When $\mathrm{P_{S}}$ in orthorhombic K$_{2}$S [Pnma] is calculated with the study of a defect (r2SCAN+rVV10, against HSE06's band edges), the formation energy of the dopant with the Fermi level at midgap is 0.92 eV.
When Sn on Sb's site in KNaSb2S4 [C2] is calculated with the study of a defect (r2SCAN+rVV10, against HSE06's band edges, with one trapped carrier's self-interaction removed), the formation energy of the dopant with the Fermi level at midgap is 0.17 eV.